Computed values

According to DFT-LDA, neutral interstitial calcium (Ca_i) in Br6 Ca2 Mn1 (#162) (27 atoms/cell) has a total magnetic moment per cell of 13 Bohr magnetons and a largest local magnetic moment (spin contribution) of 4.228 Bohr magnetons.
At the DFT (PBEsol) level, a neutral uranium-site vacancy (VU) in Cu5 U1 (#216) (24 atoms/cell) (remark: doubtful: the cells may be in different spin or electronic states, so their differences needn't come from the stated change) shows a total magnetic moment per cell of 5.11 Bohr magnetons.
According to SevenNet-l3i5 (machine-learned potential), Mg2TaN3 (Cmc21) has a volume per atom of 13.5 Å3/atom.
According to DFT-LDA, a neutral calcium-on-gold antisite (CaAu) in Au3 Ca3 Mg2 (#162) (48 atoms/cell) has a density of electronic states g(E) within roughly 0.4 eV on either side of the Fermi level of 0.555 states/eV per atom.
According to HISS, a (110) slab of Al2 Cu1 Ni3 (#123) (6.1-Å-thick slab) (remark: doubtful: it includes the strain energy of another functional's geometry) has a surface energy of 1.75 J/m^2.
According to HSE06+D3(BJ), a 2D slab of Ni1 Pd1 Ta1 Te3 (#11) (1-layer) (remark: doubtful: it includes the strain energy of another functional's geometry) has a heat of formation of -0.29 eV/atom.
According to mBEEF, Cl6 Pt1 Ra1 (#166) has a volume per atom of 28.1 Å3/atom.
According to WC, Al1 Cu2 Ti1 (#194) has a density of electronic states g(E) within roughly 0.4 eV on either side of the Fermi level of 0.466 states/eV per atom.
According to DFT (PBEsol), a titanium substitutional on chromium (TiCr) in Cr1 Zn1 Zr2 (#123) (1/8 substitution) has a density of electronic states g(E) within roughly 0.4 eV on either side of the Fermi level of 1.104 states/eV per atom, a spin polarisation of the electronic states near the Fermi level of -7.86 %, a total magnetic moment per cell of 1.49 Bohr magnetons and a largest local magnetic moment (spin contribution) of 0.392 Bohr magnetons.
According to r²SCAN+SOC, V substituting for Nb (site 2 of 2) in NbIr (Pmma) (1 in 12) has a density of electronic states g(E) within roughly 0.4 eV on either side of the Fermi level of 0.862 states/eV per atom.
According to r2SCAN meta-GGA, a neutral O vacancy (3-fold site) in YWO4 (Cmmm) (24-atom cell, from the pure elements) has a defect formation energy of 6.07 eV.
According to r²SCAN+rVV10, a (110) slab of Fe8 Ga1 (#139) (17.9-Å-thick slab) has a magnetic moment of 2.34 μB/atom.